SiH3Cl adsorbed on bare NiSi(010), in the setting Pnma, whose b is the shortest axis, coverage 0.89 per nm², reacted: split into SiH3 (on Ni and Si) and Cl (on Si), 1 Si-Cl bond opened / vdW-DF2 (remark: not checked against measurements; the thin slab distorts; the surface is metastable, as it has a lower form; other products may be lower) / E_ads for reactive adsorption from the gas phase (negative if exothermic) -0.62 eV
the reaction OH* → H* + O* on Al-terminated RuAl(100) / harmonic transition-state theory on optB88-vdW//rev-vdW-DF2 (remark: the same calculation in rev-vdW-DF2 missed its lab check on barriers) / decadic logarithm of the forward rate coefficient in s⁻¹ at 200 °C 3.8 / decadic logarithm of the forward rate coefficient in s⁻¹ at 300 °C 5.4 / decadic logarithm of the forward rate coefficient in s⁻¹ at 400 °C 6.5 / log10(k_rev/s⁻¹) at 300 °C, per site at unit coverages 3.7
bare Ir(111) surface, C atom (bonded to 3 H and O) of intact adsorbed SiMe3(OMe), coverage 0.98 × 10¹⁴ cm⁻² / PBEsol ΔSCF on r²SCAN+rVV10 geometries (remark: its lab check passed, but had no case like this) / binding energy of the C 1s photoemission line (zero at the Fermi level, calibrated using one measured line) 285.48 eV
gas-phase dissociative electron attachment e⁻ + GeMe(OMe)2 → Ge(OMe)2⁻ + CH3 / PBE0-D3(BJ)//ωB97X-D3(BJ) (remark: not checked against measurements) / 0 K thermochemical limit for the reaction 0.74 eV
Mo(110), with half a layer of O in threefold hollows (2×1), N atom (in C6H18HfN3; bonded to 2 C and Hf, and to Mo of the surface) of reacted Hf(NMe2)4 (split into C6H18HfN3 (on Mo and O) and C2H6N (on Mo)), coverage 0.89 per nm² / r²SCAN+rVV10 (remark: other products may be lower) / shortest N-C bond distance 1.47 Å / longest N-C bond distance 1.48 Å / d(N–Hf) 2.17 Å / N–Mo(surf) bond length 2.41 Å / height above the topmost non-hydrogen atom of the adsorbate-free surface 1.4 Å
surface reaction SiClN(C(CH₃)(NCH₃))(CH₃)(ads) → SiN(C(CH₃)(NCH₃))(CH₃)(ads) + Cl(ads) on CoSi(100) (Co/Si termination) / r²SCAN+rVV10//rev-vdW-DF2 (remark: the same calculation in rev-vdW-DF2 missed its lab check; the slab's lower magnetic state isn't used) / activation energy from the adsorbed reactant 0.31 eV
gaseous Co(MeCp)H, name: hydrido(methylcyclopentadienyl)cobalt / ωB97M-V//ωB97X-D3(BJ) (remark: not checked against measurements; spin-contaminated) / vertical ionization energy 8.16 eV
amorphous Si3N4 with 4.3 F and 4.3 NH per nm², band of the N-H stretch of weakly hydrogen-bonded NH bonded to two Si (one mode per cell), lateral cell size 1.2 nm² / r²SCAN+rVV10 (remark: one small patch, and a learned potential made the glass) / d_avg of the bonds involved in the stretching mode 1.012 Å / interatomic force constant along the bond axis, from the Cartesian Hessian 42.2 eV/Å² / H···F hydrogen-bond length 2.42 Å
gaseous GaBr3(py), name: tribromo(pyridine)gallium / r²SCAN-D4//ωB97X-D3(BJ) (remark: not checked against measurements) / vertical ionization energy 9.05 eV / IE_ad 8.83 eV / VEA 0.97 eV / adiabatic electron affinity (AEA) 1.49 eV / vertical electron detachment energy of the anion 1.77 eV
SiH2(NMe2)2 adsorbed on α-cristobalite SiO2(101) with 2.4 OSiMe3 and 2.4 OH per nm², molecular adsorption, coverage 0.61 nm⁻² / ωB97M-V//r²SCAN+rVV10 (remark: not checked against measurements; distant slab atoms move, so it may depend on the cell's size; one of several forms of this termination) / binding energy to the surface (negative if bound) -0.81 eV
amorphous oxide of In and Zn in the atomic ratio 2:1, O atom (bonded to 3 In and 1 Zn at 1.97 to 2.27 Å), non-defective cell, melt-quench realization 2 / LAK on r²SCAN geometries (remark: such values missed their lab check; a learned potential made the glass; the sign means little, as η is near 1) / oxygen-17 quadrupolar coupling C_Q -2.18 MHz
Ni(CO)₄ on the Al-precovered (12.8 atoms nm⁻²), Al/Ni-terminated NiAl(110) surface, simulation cell of 0.94 nm² in the surface plane / r²SCAN+rVV10//rev-vdW-DF2 (remark: the same calculation in rev-vdW-DF2 missed its lab check on clean surfaces; the surface itself rearranges; an adsorbed state may be short-lived; it binds differently on the clean surface) / change in adsorption energy relative to the clean surface (positive = weaker binding) 0.02 eV
clean m-HfO₂(1̄11), Cl atom (in Cl3Hf; bonded to Hf) of the adsorbed product of the step HfCl4 → HfCl3* + Cl*, coverage 0.76 × 10¹⁴ cm⁻² / r²SCAN ΔSCF on r²SCAN+rVV10 geometries (remark: not checked against measurements; the product may have lower forms) / Cl 2p3/2 core-electron binding energy shift (ΔCEBE) relative to Cl bound to Hf in an isolated HfCl₄ molecule -1.77 eV / Cl 2p3/2 binding-energy shift excluding final-state relaxation, relative to Cl bound to Hf in gaseous HfCl₄ -0.76 eV / Cl 2p3/2 final-state shift (screening part only) vs. Hf-bonded Cl in HfCl₄(g) -1.01 eV
the gas-phase reaction BH2N(CH3)2 → BH2NCH3 + CH3 / r²SCAN+rVV10//PBE0-D3(BJ) (remark: not checked against measurements) / ΔH_r(T = 298 K) 330.0 kJ/mol
single gas-phase pair of neutral He and Mn atoms, for the lowest-energy unrestricted determinant found / scalar-relativistic LDA (remark: unlike r2SCAN's) / difference between the numbers of majority- and minority-spin electrons at 0.35 Å 3 / difference between the numbers of majority- and minority-spin electrons at 1.2 Å 3
the reaction Al(CH3CH(CH2)CH3)2Cl* → Al(CH3CH(CH2)CH3)2* + Cl* on Al-terminated Al3Ta(110) / r²SCAN+rVV10//rev-vdW-DF2 (remark: this method puts whole depositions too far uphill; a pose with a barely broken bond is lower) / reaction energy for separately adsorbed reactants and products 0.46 eV
vitreous AlN, reaction Al-N + NH3 → Al-NH2 + H-N of one molecule with one Al-N bond, one representative bond of length 1.84 Å between the attacked Al (bound to 4 N) and the departing N (bound to 4 Al, at 85°, 126° and 129° to the bond) / PBE0-D3(BJ) on r²SCAN+rVV10 geometries (remark: a learned potential made the glass) / calculated E_LUMO − E_HOMO at Γ for the starting cell without the molecule 4.45 eV / calculated supercell band gap at Γ with the unreacted molecule nearby 4.55 eV
gas-phase reaction SiH3(SiMe3) → SiH3 + SiMe3 / a collision-limit estimate on r²SCAN-D4//PBE0-D3(BJ) (remark: not checked against measurements) / common logarithm of an upper bound on the high-pressure-limit rate constant in s⁻¹ at 200 °C -15.0 / common logarithm of an upper bound on the high-pressure-limit rate constant in s⁻¹ at 300 °C -9.2 / common logarithm of an upper bound on the high-pressure-limit rate constant in s⁻¹ at 400 °C -5.1
amorphous indium gallium zinc oxide with an atomic ratio of In:Ga:Zn = 4:2:3, O atom (bonded to 2 Ga and 1 Zn; to 1 In, 2 Ga and 1 Zn without the defect; 3.20 Å from the defect) at an O vacancy (charge 0; the missing O was bonded to 3 In and 1 Zn; nearest metals Zn at 1.8 Å, In at 2.1 Å, In at 2.6 Å, In at 2.7 Å and Ga at 3.1 Å) / r²SCAN (remark: not checked against measurements; a learned potential made the glass; with the core hole its sign may differ) / ΔE_B(O 1s, initial state) with respect to the pristine-film O average -0.43 eV / O 1s binding energy shift in the initial-state approximation, relative to the same atom without the defect -0.28 eV
a-In-Sn-Zn-O with an In:Sn:Zn atomic ratio of 4:1:1 / DD-RSH-CAM (Thomas-Fermi range) (remark: a learned potential made the glass; not checked against measurements; this method's gaps are too wide, to judge by measurements on In-Ga-Zn oxides; larger cells give narrower gaps) / calculated band gap including tail states 3.38 eV
lone Bi atom on free-standing graphene with a six-atom hole made by deleting a single ring / rev-vdW-DF2 on r²SCAN+rVV10 geometries (remark: not checked against measurements; the top is a crossing of two electronic states; assumes that the spin changes freely; leaving the opening costs more) / barrier to cross the sheet from its landing position 0.49 eV
Cu [Fm3̄m, no. 225], foreign Mo atom on the (111) crystal face, surface: vicinal (332) (unreconstructed), step: B (close-packed, triangular microfacet), terrace width: 11.7 Å, coverage: 1 Mo/7.6 Å of step, configuration: step-attached adatom / GGA-PBEsol / Mo magnetic moment 2.7 μ_B
melt-quenched amorphous InGaZnO₄ (quench rate 3 K/ps), O atom (bonded to 2 In, 1 Ga and 1 Zn; 3.24 Å from the defect) at interstitial H (charge -1; as H on metal; nearest metals Zn at 1.5 Å, Ga at 2.5 Å, Ga at 2.7 Å, In at 2.9 Å and Ga at 3.0 Å) / LAK on r²SCAN geometries (remark: such values missed their lab check; a learned potential made the glass; usually not the lowest form at this charge; includes a lasting rearrangement of the glass) / oxygen-17 quadrupolar coupling C_Q 2.05 MHz
dissociative electron ionisation of an isolated LaBr₃ molecule into LaBr₂⁺, atomic bromine and 2 outgoing electrons / ωB97M-V//ωB97X-D3(BJ) (remark: not checked against measurements) / 0 K thermochemical limit for the reaction 10.58 eV
exchange reaction Al(CH₃)₂Cl(g) + AlH₃(g) → AlH(CH₃)Cl(g) + AlH₂(CH₃)(g) / collision-limit rate theory on r²SCAN-D4//ωB97X-D3(BJ) (remark: not checked against measurements; no saddle was found, and the real rate may be far lower; the pair may be trapped as a complex) / upper bound on log10(k_∞/cm³ molecule⁻¹ s⁻¹) at 100 °C -9.4 / upper bound on log10(k_∞/cm³ molecule⁻¹ s⁻¹) at 200 °C -9.4 / upper bound on log10(k_∞/cm³ molecule⁻¹ s⁻¹) at 300 °C -9.3 / upper bound on log10(k_∞/cm³ molecule⁻¹ s⁻¹) at 400 °C -9.3
Au [Fm3̄m, no. 225], substitutional titanium dopant / r²SCAN (remark: the same calculation in PBEsol missed its lab check) / defect relaxation volume -1.1 Å^3 / strain derivative of the formation energy under tensile biaxial strain in the (111) plane 6 meV/% / strain derivative of the defect formation energy under uniaxial tension along [100] 1 meV/%
[Co(NH₃)₅(H₂O)]^2+ + NH₃ <=> [Co(NH₃)₆]^2+ + H₂O (aqueous) / PBE0-D3(BJ)/SMD//B3LYP-D4 with no outer waters (remark: the same calculation in ωB97M-V/SMD missed its lab check; the method's mean absolute error on like measurements is 8.8 log units) / log10 of the association constant at 25 °C 2.2
*SiH₃ → *SiH₂ + *H on TaSi₂(101̄2) (Si-terminated) / r²SCAN+rVV10//rev-vdW-DF2 (remark: not checked against measurements) / reaction energy for separately adsorbed reactants and products -0.38 eV
gaseous ZrCpMe3, name: (cyclopentadienyl)trimethylzirconium / binary-encounter-Bethe (BEB) theory on Hartree-Fock orbitals with an ωB97M-V threshold (remark: not checked against measurements; Hartree-Fock's electronic state may differ from DFT's) / maximum total electron ionization cross section σ_max 24.3 Å² / incident electron energy at maximum ionization cross section 72 eV
TiN(001)/monoclinic ZrO₂(010)/TiN(001) capacitor with excess oxygen (5.5 atoms/nm²), N atom (bonded to 5 Ti at 2.01 to 2.24 Å; in the electrode's outer plane) in a stack / r²SCAN (remark: one small model of the interface) / Bader charge on N in the ground state -1.63 e
monoclinic (P21/c) HfO2 with Si on 6.25% of the cation sites, clamped to the polar phase's (111) plane at +1% biaxial strain, in its own lowest orientation, one quasi-random Hf30Si2O64 cell / r²SCAN+rVV10 (remark: the monoclinic phase is strongly distorted) / Si effective coordination number 4.0 / average first-shell bond length of Si 1.666 Å / Hf effective coordination number 6.1 / average first-shell bond length of Hf 2.109 Å / O effective coordination number 2.8 / average first-shell bond length of O 2.055 Å
3L WSe₂ (AbA-BcB-CaC), site order bottom to top, uppercase = anion, symmetric double-gate doping, T_el = 300 K, fixed ions / rev-vdW-DF2 (remark: not checked against measurements) / fraction of holes in layer 1 from the bottom at p = 0.3×10¹³ cm⁻² 0.15 / fraction of holes in layer 2 from the bottom at p = 0.3×10¹³ cm⁻² 0.57 / fraction of holes in layer 3 from the bottom at p = 0.3×10¹³ cm⁻² 0.28 / proportion of carriers residing in layer 1 from the bottom for a total sheet electron density of 0.3×10¹³ cm⁻² 0.38 / proportion of carriers residing in layer 2 from the bottom for a total sheet electron density of 0.3×10¹³ cm⁻² 0.45 / proportion of carriers residing in layer 3 from the bottom for a total sheet electron density of 0.3×10¹³ cm⁻² 0.17